Crystal; Functional; Shortest distance across [Å]; Interface dipole [eV]
TiAl(110)/PbZrO3(100); r2SCAN+rVV10; 1.88; 0.57
ZrSiS(001)/Rb2PaF7(20-1); r2SCAN+rVV10; 2.25; 0.36
HfTe2(0001)/cubic GeTe(110); r2SCAN+rVV10; 3.56; 0.23
Ta(110)/GaSb(110); r2SCAN+rVV10; 2.64; 0.69
Ni2Si(100)/GdNbO4(010); r2SCAN+rVV10; 1.87; 0.52
TiH2(101)/Rb2O(111); r2SCAN+rVV10; 2.95; 2.53
TiN(100)/orthorhombic SrZrO3(010); r2SCAN+rVV10; 2.11; 0.30
LaMg3(110)/La2Zr2O7(110); r2SCAN+rVV10; 2.04; 1.39
CuAu3(110)/SrF2(110); r2SCAN+rVV10; 2.09; 1.94
Pd20Te7(01-12)/Ge(100); r2SCAN+rVV10; 2.42; 0.17
NbAs(001)/CaMnO3(010); r2SCAN+rVV10; 2.05; -1.67
NbPd3(001)/Cu2ZnGeSe4(001); r2SCAN+rVV10; 2.55; 0.02
PdAs2(111)/GeSb2Te4(0001); r2SCAN+rVV10; 2.66; 0.15
NbP(101)/As2Se3(010); r2SCAN+rVV10; 2.36; -0.28
Cmcm CrB(021) on R-3 ZnTiO3(01-15); r2SCAN+rVV10; 1.93; 0.00
Nb3Te4(10-10)/NaHoS2(10-14); r2SCAN+rVV10; 2.59; 0.38